Computed values

Au1 In1 Pd1 Sn1 (space group P3m1, no. 156), on the lattice of InAuNiSn
functional: PBEsol
average nearest-neighbor distance ⟨d_NN⟩: 2.640 Å
average of the 8 shortest interatomic distances from the Pd site: 2.659 Å

C5 Ta3 W2 (space group R-3m, no. 166), +3.6% shear strain between [1-100] and [11-20]
functional: PBEsol
average nearest-neighbor distance ⟨d_NN⟩: 2.170 Å
minimum first-shell distance around C: 2.144 Å
maximum first-shell C–neighbour separation r_max: 2.243 Å

Co2SnSi (space group Imm2), -3% biaxial strain in the (100) plane, other dimensions held
functional: PBE
average nearest-neighbor distance ⟨d_NN⟩: 2.368 Å
minimum first-shell distance around Sn: 2.449 Å
maximum first-shell Sn–neighbour separation r_max: 2.628 Å

cubic rubidium tribromoplumbate (space group Pm-3m, no. 221), on the lattice of CsPbBr3
functional: PBEsol
average nearest-neighbor distance ⟨d_NN⟩: 3.185 Å
average of the 12 shortest interatomic distances from the Rb site: 4.160 Å

Al1 Ga1 In2 O6 (space group R3, no. 146), on the lattice of ScIn2GaO6
functional: PBEsol
average nearest-neighbor distance ⟨d_NN⟩: 2.023 Å
average of the 6 shortest interatomic distances from the Al site: 1.995 Å

ordered InP0.8As0.2 (space group R3m, no. 160), +4.5% shear strain between [0001] and [1-100]
functional: r2SCAN
average nearest-neighbor distance ⟨d_NN⟩: 2.563 Å
minimum first-shell distance around As: 2.599 Å
maximum first-shell As–neighbour separation r_max: 2.639 Å

ordered In0.5Ga0.5As (space group R-3m, no. 166), on the lattice of InGaP2
functional: PBE
average nearest-neighbor distance ⟨d_NN⟩: 2.638 Å
average of the 6 shortest interatomic distances from the As site: 2.678 Å

Al1 Mo4 W3 (space group P2, no. 3), +1.2% shear strain between [010] and [100]
functional: r2SCAN
average nearest-neighbor distance ⟨d_NN⟩: 2.698 Å
minimum first-shell distance around W: 2.687 Å
maximum first-shell W–neighbour separation r_max: 2.760 Å